{"formula": "indium trichloride", "sg": "R-3, #148", "xc": "r²SCAN+rVV10 shifted to the HSE06 gap", "ordinary-ray index of refraction at a wavelength of 589 nm": 1.87, "real part of the refractive index for E ∥ c at 589 nm": 1.85}
{"formula": "Tl3Pb2PuTe6", "sg": "C2/m, #12", "xc": "r²SCAN+rVV10", "volume [Å³/atom]": 34.4}
{"formula": "Ag5Al", "sg": "C2/m, #12", "xc": "r²SCAN", "remark": "metallic, and in good metals electrons carry most of the heat", "ratio of bulk modulus to shear modulus": 4.01, "vl [km/s]": 3.93, "S-wave velocity VS [km/s]": 1.70, "Debye-averaged speed of sound [km/s]": 1.92, "Debye temperature TD [K]": 223, "glass limit of κ_lat [W m-1 K-1]": 0.62}
{"formula": "LaMg10Pd2", "sg": "Fmmm, #69", "xc": "r²SCAN", "bare Drude plasma energy [eV]": 4.00, "unscreened plasma energy (minimum over polarisation directions) [eV]": 3.63, "lowest-energy plasmon [eV]": 10.59, "plasmonic quality factor −ε1/ε2 at 633 nm": 0.89, "percentage of solar radiation absorbed by an opaque slab [%]": 27, "daylight transmittance of a 10 nm film [%]": 29}
{"formula": "Ti5Ta2Rh", "sg": "Fmm2, #42", "xc": "r²SCAN", "width of the hyperbolic frequency range [eV]": 0.00, "average interband ε₂ between 800 and 2500 nm": 55}
{"formula": "PdInGa2", "sg": "Cmcm, #63", "xc": "r²SCAN", "plasma frequency ωp [eV]": 5.91, "√⟨v_F²⟩ [×10⁵ m/s]": 10.0, "ρ·λ [×10⁻¹⁶ Ω m²]": 14.6, "ħω_p,min [eV]": 5.54, "Drude plasma energy (maximum over directions) [eV]": 6.51, "ρ0λ along the best axis [×10⁻¹⁶ Ω m²]": 12.1}
{"formula": "MgPt6Zn5", "sg": "Immm, #71", "xc": "r²SCAN", "second-order elastic constant C44 [GPa]": 86.0, "second-order elastic constant C55 [GPa]": 109, "second-order elastic constant C66 [GPa]": 86.5}
{"formula": "Na2NpTiS4", "sg": "P2/m, #10", "xc": "r²SCAN", "energy above the ground-state hull [meV atom⁻¹]": 45, "cohesive energy (E_coh) [eV atom⁻¹]": 4.59, "calculated density [g/cc]": 4.52, "formation energy per atom including spin-orbit coupling [eV atom⁻¹]": -1.708}
{"formula": "TaNiCu", "sg": "P-6m2, #187", "xc": "r²SCAN", "tantalum 5d occupation number per atom": 4.2, "normalized first moment of the occupied Ta 5d projected density of states about EF [eV]": -2.54, "nickel 3d occupation number per atom": 8.8, "normalized first moment of the occupied Ni 3d projected density of states about EF [eV]": -1.86, "copper 3d occupation number per atom": 9.6, "normalized first moment of the occupied Cu 3d projected density of states about EF [eV]": -3.39}
{"formula": "NiInO3", "sg": "R3c, #161", "xc": "r²SCAN+U", "remark": "metallic, and in good metals electrons carry most of the heat", "ratio of bulk modulus to shear modulus": 2.40, "vl [km/s]": 6.06, "S-wave velocity VS [km/s]": 3.14, "Debye-averaged speed of sound [km/s]": 3.51, "Debye temperature TD [K]": 475, "glass limit of κ_lat [W m-1 K-1]": 1.4}
{"formula": "CsRb2AlBi2", "sg": "Ibam", "xc": "r²SCAN+rVV10", "enthalpy of formation [eV atom⁻¹]": -0.45}
{"formula": "Ca2RhPtN", "sg": "P4/mmm, #123", "xc": "r²SCAN", "plasma frequency ωp [eV]": 4.47, "√⟨v_F²⟩ [×10⁵ m/s]": 5.54, "ρ·λ [×10⁻¹⁶ Ω m²]": 14.8, "ħω_p,min [eV]": 2.95, "Drude plasma energy (maximum over directions) [eV]": 6.52, "ρ0λ along the best axis [×10⁻¹⁶ Ω m²]": 7.80}
{"formula": "CaLaMnMoO6", "sg": "Pc, #7", "xc": "r²SCAN+U", "bandgap pressure coefficient αP [meV/GPa]": -33.2, "theoretical band-gap deformation potential dE_g/d ln V [eV]": 4.88, "theoretical V(∂Eg^dir/∂V) [eV]": 5.00, "d ln M/d ln V": 0.21, "bulk modulus of elasticity [GPa]": 147}
{"formula": "CsAgB2Br8", "sg": "P-3, #147", "xc": "r²SCAN+rVV10", "EFG Vzz (Cs) [×10²¹ V/m²]": 2.10, "ηQ(Cs)": 0.00, "modulus of the cesium nuclear quadrupole coupling e²Qq/h [MHz]": 0.174, "frequency of the uppermost Cs NQR line [MHz]": 0.037, "EFG Vzz (Ag) [×10²¹ V/m²]": -0.72, "ηQ(Ag)": 0.00}
{"formula": "ZrAgIn", "sg": "P63/mmc, #194", "xc": "r²SCAN", "Zr 4d projected DOS at the Fermi level (states/eV per Zr atom)": 1.51, "Ag 4d projected DOS at the Fermi level (states/eV per Ag atom)": 0.12, "In 5s projected DOS at the Fermi level (states/eV per In atom)": 0.018, "In 5p projected DOS at the Fermi level (states/eV per In atom)": 0.44}
{"formula": "C14H6Br2O2", "sg": "P-1, #2", "xc": "r²SCAN+rVV10", "⟨V_Bader⟩(C) [Å3]": 9.7, "⟨V_Bader⟩(H) [Å3]": 5.6, "⟨V_Bader⟩(O) [Å3]": 17.3, "⟨V_Bader⟩(Br) [Å3]": 34.4}
{"formula": "Cs2(H3PO4)(SeO4)", "sg": "P21/c, #14", "xc": "r²SCAN", "volume [Å³/atom]": 16.4}
{"formula": "CaMgVF6", "sg": "P-31c, #163", "xc": "r²SCAN+U", "second-order elastic constant C11 [GPa]": 135, "second-order elastic constant C12 [GPa]": 68.4, "second-order elastic constant C13 [GPa]": 63.7, "second-order elastic constant C33 [GPa]": 86.6, "second-order elastic constant C44 [GPa]": 47.9, "second-order elastic constant C15 [GPa]": 8.1}
{"formula": "Cs2TaNiS4", "sg": "Fddd, #70", "xc": "r²SCAN+rVV10", "cesium 5p occupation number per atom": 6.0, "VBM-referenced center of mass of the occupied Cs 5p partial DOS [eV]": -8.67, "nickel 3d occupation number per atom": 8.7, "VBM-referenced center of mass of the occupied Ni 3d partial DOS [eV]": -1.75, "tantalum 5d occupation number per atom": 3.8, "sulfur 3p occupation number per atom": 4.8}
{"formula": "K2SmMoO4(PO4)", "sg": "Ibca, #73", "xc": "r²SCAN", "second-order elastic constant C44 [GPa]": 16.2, "second-order elastic constant C55 [GPa]": 8.4, "second-order elastic constant C66 [GPa]": 25.7}
{"formula": "LaMnCoP2", "sg": "I-4m2, #119", "xc": "r²SCAN", "remark": "metallic, and in good metals electrons carry most of the heat", "ratio of bulk modulus to shear modulus": 1.76, "vl [km/s]": 5.05, "S-wave velocity VS [km/s]": 2.87, "Debye-averaged speed of sound [km/s]": 3.19, "Debye temperature TD [K]": 370, "glass limit of κ_lat [W m-1 K-1]": 0.91}
{"formula": "Pb2SICl", "sg": "P3m1", "xc": "r²SCAN+rVV10", "energy separation ΔE to the next valence band [eV]": 0.90}
{"formula": "CaZn4Ge3", "sg": "P4/mmm", "xc": "r²SCAN", "imaginary part of the interband dielectric function at 0.5 eV": 43, "imaginary part of the interband dielectric function at 0.75 eV": 23, "imaginary part of the interband dielectric function at 1 eV": 14, "imaginary part of the interband dielectric function at 1.25 eV": 17, "imaginary part of the interband dielectric function at 1.5 eV": 29, "imaginary part of the interband dielectric function at 2 eV": 24}
{"formula": "RbNaTcCl6", "sg": "P-31c, #163", "xc": "r²SCAN+rVV10", "theoretical Eg (direct) [eV]": 2.20}